Simulation summary

When a substitutional Ge impurity at the In site (GeIn) in CsCl-type InRh (1 out of 16) is calculated with SOGGA, the density of states within about 0.4 eV of the Fermi level is 0.552 states/eV per atom.
We ran PBEsol on Co<sub>4</sub>Nb<sub>3</sub>Ge<sub>4</sub> (Immm) and found that its density of states within about 0.4 eV of the Fermi level is 0.695 states/eV per atom.
We ran HSE06 on a neutral I vacancy defect (VI) (site 1 of 3) in CuI<sub>3</sub> (P-1) (calculated in a cell of 32 atoms) and found that its density of states within about 0.4 eV of the Fermi level is 0.413 states/eV per atom.
We ran MACE-MPA-0 (machine-learned potential) on P substituting for S (6-fold site) in ScTl2BiS4 (P2/m) (1 in 16) and found that its substitution energy is 1.6 eV.
When Al<sub>28</sub>In<sub>7</sub>As<sub>12</sub>S<sub>2</sub>Sb<sub>21</sub> (P1) (pair in the close arrangement) is calculated with rev-vdW-DF2, the calculated gap between filled and empty levels is 0.078 eV.
When Zr<sub>7</sub>Sc (Immm) is calculated with HISS, the calculated band gap is 0.0 eV.
We ran PBEsol on BeHg3Te4 (Amm2) and found that its formation energy is -0.1 eV/atom.
When the (110) surface of BaCa2Mg (P4/mmm) (11.1 Å film) is calculated with PBEsol+D3, the work function is 2.7 eV.